Computed values

Rh8HfMg3 (space group P3m1, no. 156) by MS-B86bl (remark: doubtful: it includes the strain energy of another functional's geometry) -> formation energy -0.4 eV atom⁻¹